{"compound": "CuBiOTe", "space_group": "P4/nmm, no. 129", "system": "Pb substituting for Cu (PbCu), sublattice concentration 1/8", "method": "r2SCAN meta-GGA", "DOS near E_F (about ±0.4 eV) [states/eV per atom]": 0.148}
{"compound": "Pt3S2Se4", "space_group": "C2/m, no. 12", "method": "DFT (PBEsol)", "remark": "doubtful", "DOS near E_F (about ±0.4 eV) [states/eV per atom]": 0.223}
{"compound": "GeSi7C4", "space_group": "P3m1, no. 156", "system": "neutral Ge-on-Si antisite defect (GeSi) (site 3 of 7), supercell of 36 atoms", "method": "rev-vdW-DF2", "DOS near E_F (about ±0.4 eV) [states/eV per atom]": 0.191}
{"compound": "Ta6C2N", "space_group": "P312", "system": "neutral C vacancy (site 1 of 2), 27-atom cell", "method": "r2SCAN meta-GGA", "DOS near E_F (about ±0.4 eV) [states/eV per atom]": 0.406}
{"compound": "TaTi2C2Si", "space_group": "P-6m2, no. 187", "system": "W substituting for Ti (WTi) (6-fold site), 25% W doping", "method": "DFT-LDA", "DOS near E_F (about ±0.4 eV) [states/eV per atom]": 0.372}
{"compound": "Ru5Pt", "space_group": "Pmmn", "system": "Ni substituting for Ru (next to 1 Pt and 11 Ru), 5% Ni", "method": "optB88-vdW", "DOS near E_F (about ±0.4 eV) [states/eV per atom]": 1.021}
{"compound": "Ti3Se4", "space_group": "P6_3/m, no. 176", "system": "S substituting for Se (SSe) (4-fold site), sublattice concentration 1/16", "method": "GFN1-xTB (tight binding)", "remark": "doubtful: it relaxed to a cell whose proportions differ from the given one's by over 8%", "DOS near E_F (about ±0.4 eV) [states/eV per atom]": 2.364}
{"compound": "HfTi2N2O", "space_group": "I4mm", "system": "neutral Ti-on-Hf antisite, 30-atom cell", "method": "DFT-LDA", "DOS near E_F (about ±0.4 eV) [states/eV per atom]": 0.452}
{"compound": "HfTa4NbC6", "space_group": "P2/m", "method": "r2SCAN meta-GGA", "DOS near E_F (about ±0.4 eV) [states/eV per atom]": 0.292}
{"compound": "Ag5PdSn2", "space_group": "Pmm2, no. 25", "method": "r2SCAN meta-GGA", "DOS near E_F (about ±0.4 eV) [states/eV per atom]": 0.300}
{"compound": "ZrTi7N4", "space_group": "Amm2", "system": "neutral Ti vacancy (site 3 of 4), 24-atom cell", "method": "DFT (PBE)", "DOS near E_F (about ±0.4 eV) [states/eV per atom]": 0.649}
{"compound": "TaW2Mo2C5", "space_group": "P3m1, no. 156", "system": "neutral H interstitial (H_i), supercell of 40 atoms", "method": "DFT (PBEsol)", "DOS near E_F (about ±0.4 eV) [states/eV per atom]": 0.265}
{"compound": "Ta2NbN3", "space_group": "P-6m2, no. 187", "method": "r2SCAN meta-GGA", "DOS near E_F (about ±0.4 eV) [states/eV per atom]": 0.060}
{"compound": "GaAlNP", "space_group": "Pmm2, no. 25", "system": "neutral Ga-on-P antisite defect (GaP), supercell of 32 atoms", "method": "DFT-LDA", "DOS near E_F (about ±0.4 eV) [states/eV per atom]": 0.151}
{"compound": "PtNiSi2", "space_group": "Pmc2_1, no. 26", "system": "neutral Pt self-interstitial (Pt_i), supercell of 32 atoms", "method": "r2SCAN+rVV10", "DOS near E_F (about ±0.4 eV) [states/eV per atom]": 0.247}
{"compound": "RhPt", "space_group": "R-3m, no. 166", "system": "neutral vacancy on the Pt sublattice (VPt), supercell of 32 atoms", "method": "WC", "DOS near E_F (about ±0.4 eV) [states/eV per atom]": 1.519}
{"compound": "Pt2Pd2GeSi3", "space_group": "Pm, no. 6", "system": "Au substituting for Pt (AuPt) (next to 3 Ge, 4 Pd and 3 Si), 12.5% Au doping", "method": "AM05", "DOS near E_F (about ±0.4 eV) [states/eV per atom]": 0.285}
{"compound": "211 MAX phase Zr2AlC", "system": "neutral vacancy on the Zr sublattice (VZr), supercell of 32 atoms", "method": "DFT-LDA", "DOS near E_F (about ±0.4 eV) [states/eV per atom]": 0.532}
{"compound": "LaNiBN", "space_group": "P4/nmm, no. 129", "system": "neutral vacancy on the La sublattice (VLa), supercell of 32 atoms", "method": "AM05", "DOS near E_F (about ±0.4 eV) [states/eV per atom]": 0.360}
{"compound": "CoAl", "space_group": "P4/mmm, no. 123", "system": "In substituting for Al (InAl), 1-in-16 doping, with -2% equibiaxial strain parallel to (001)", "method": "DFT (PBE)", "remark": "doubtful: the average over energy may be far from the value at the Fermi level itself, and can even change the other way", "DOS near E_F (about ±0.4 eV) [states/eV per atom]": 0.458}
{"compound": "Zr6CN5", "space_group": "Cmmm, no. 65", "method": "DFT (PBEsol)", "DOS near E_F (about ±0.4 eV) [states/eV per atom]": 0.288}
{"compound": "NiCu2Al3", "space_group": "P2/m", "method": "DFT-LDA", "DOS near E_F (about ±0.4 eV) [states/eV per atom]": 0.221}
{"compound": "Al3In", "space_group": "I4/mmm, no. 139", "system": "neutral In-on-Al antisite defect (InAl) (site 1 of 2), supercell of 36 atoms", "method": "DFT (PBE)", "DOS near E_F (about ±0.4 eV) [states/eV per atom]": 0.455}
{"compound": "Ac", "space_group": "Fm-3m", "method": "DFT-LDA", "DOS near E_F (about ±0.4 eV) [states/eV per atom]": 1.577}
{"compound": "PdCu3", "space_group": "P4/mmm", "system": "neutral Pd-on-Cu antisite (site 2 of 2), under -2% of biaxial strain in the (001) plane, 32-atom cell", "method": "r2SCAN+rVV10", "DOS near E_F (about ±0.4 eV) [states/eV per atom]": 0.338}
{"compound": "Mg3Cd", "space_group": "P6_3/mmc, no. 194", "system": "neutral C interstitial (C_i), supercell of 24 atoms", "method": "PBEsol+D3(BJ)", "remark": "doubtful", "DOS near E_F (about ±0.4 eV) [states/eV per atom]": 0.391}
{"compound": "Li2MgAg4Zn", "space_group": "R-3m", "system": "neutral Li-on-Mg antisite, 32-atom cell", "method": "DFT (PBE)", "DOS near E_F (about ±0.4 eV) [states/eV per atom]": 0.306}
{"compound": "VPt2Si3", "space_group": "Pmc2_1, no. 26", "system": "neutral vanadium-on-Si antisite defect (9-fold site), supercell of 24 atoms", "method": "DFT (PBE)", "DOS near E_F (about ±0.4 eV) [states/eV per atom]": 0.350}
{"compound": "ZrPtSe3Te", "space_group": "P3m1, no. 156", "system": "neutral vacancy on the Se sublattice (VSe) (site 2 of 3), supercell of 24 atoms", "method": "PBE+D3(BJ)", "DOS near E_F (about ±0.4 eV) [states/eV per atom]": 0.311}
{"compound": "BaPd2SbBi", "space_group": "Pmm2", "system": "Au substituting for Pd (site 1 of 4), 12.5% Au", "method": "DFT (PBEsol)", "DOS near E_F (about ±0.4 eV) [states/eV per atom]": 0.475}
{"compound": "Cd5ZnP2BiAs", "space_group": "Amm2, no. 38", "method": "DFT (PBEsol)", "DOS near E_F (about ±0.4 eV) [states/eV per atom]": 0.128}
{"compound": "LaSb2As3", "space_group": "Amm2, no. 38", "system": "Sn substituting for As (SnAs) (next to 6 Sb), with 16.7% tin and +1.5% equibiaxial strain parallel to (10-10) in the ordered crystal's frame", "method": "r2SCAN meta-GGA", "DOS near E_F (about ±0.4 eV) [states/eV per atom]": 0.395}